Computed values

| Formula | Space group | Method | Result | experiment |
|---|---|---|---|---|
| cubic manganese(III) fluoride (MnF3) | Fd-3m | DFT (PBE) | largest local moment 3.33 μB; volume magnetization μ0M 0.66 T; magnitude of the spin polarisation P at the Fermi energy 100 %; E(lowest non-FM order) − E(FM) 26 meV per magnetic atom | MnF3 (monoclinic, C2/c): ordered moment = 4 μB (for Mn, neutron diffraction) |
| orthorhombic C1 Ca2 | Pnma | DFT (r2SCAN) | cell volume per atom 19 Å³/atom | - |
| hexagonal lithium fluoride (LiF) | P-6m2 | hybrid DFT (HSE06) | total magnetic moment per atom 0.0 μB/atom | - |
| cubic Ba3 Be1 S4 | I-43m | DFT (r2SCAN) | total magnetic moment per atom 0.0 μB/atom | - |
| cubic magnesium hydride (MgH2) | Fd-3m | hybrid DFT (HSE06) | total magnetic moment per atom 0.0 μB/atom | - |
| hexagonal La1 P3 Zn3 | P6_3/mmc | DFT (r2SCAN) | cell volume per atom 20 Å³/atom | - |
| tetragonal As1 P1 Sn1 Y1 | P4/nmm | DFT (r2SCAN) | total magnetic moment per atom 0.0 μB/atom | - |
| tetragonal P1 W3 | I-42m | DFT (r2SCAN) | total magnetic moment per atom 0.0 μB/atom | - |